Computed values

Crystal, Space group, System, Theory, Remark, Result
orthorhombic Sr2CaPd4In3, C222, "Y-for-Sr substitution (Y_Sr), 1 in 6", r2SCAN meta-GGA, -, lattice constant a 6.634 Å; lattice constant b 6.691 Å; lattice constant c 10.93 Å; mean distance from the doped site to its 17 nearest neighbours 3.573 Å; change in volume per atom -0.940 %
tetragonal CaMgIn, P4/nmm, -, DFT-LDA, doubtful: it includes the strain energy of another functional's geometry, formation energy -0.38 eV per atom
BaVNiAsP, C2221, -, PET-OMat-S (machine-learned potential), -, shear modulus (Hill average) 31.17 GPa; Young's modulus (Hill average) 80.47 GPa; highest zone-centre vibration of the computed cell 368.1 cm⁻¹; energy of mixing from BaVNiP2 and BaVNiAs2 in the I-4m2 structure 3.391 meV/atom; Poisson's ratio (Hill average) 0.291; longitudinal speed of sound in a polycrystal 4.299 km/s
monoclinic Sc4Mn4Si3Ge, Pm, -, MACE-MPA-0 (machine-learned potential), -, bulk modulus 88 GPa
trigonal Sc4Co6InGa, P-3m1, -, DFT (PBEsol), -, bulk modulus 139 GPa
SrTcO3, C2/m, "(100) surface, 18.2 Å film", HISS, -, ionization potential 4.63 eV
orthorhombic MnAu2Sn6, Immm, -, MACE-MPA-0 (machine-learned potential), doubtful: it relaxed to a cell whose proportions differ from the given one's by over 8%, lowest optical phonon at the zone centre (negative if imaginary) 33.63 cm⁻¹
orthorhombic InSb, Cmcm, "Ga-for-In substitution (Ga_In) (site 1 of 2), 8.33% Ga", r2SCAN meta-GGA, "doubtful: the k-mesh, or the interpolation on it, may be too coarse", density of states within about 0.4 eV of the Fermi level 0.371 states/eV per atom
(10-11)-oriented rhombohedral Co2AgSn4 surface, R-3m, 7.1 Å film, DFT (PBEsol), -, surface energy 1.00 J/m²
triclinic TaNbAsP, P1, "Si-for-P substitution (Si_P) (next to 2 Nb and 4 Ta), 1 in 12", r2SCAN+D3(BJ), doubtful: it includes the strain energy of another functional's geometry, substitution energy 1.67 eV
rhombohedral Nb3Mo3CuAl, R3, "Au-for-Cu substitution (Au_Cu), 1 in 4", DFT (PBEsol), -, substitution energy -0.70 eV
TiRu2NiAl2, P4mm, "Hf substituting for Ti, 1 in 4", HISS, -, density of states within about 0.4 eV of the Fermi level 0.236 states/eV per atom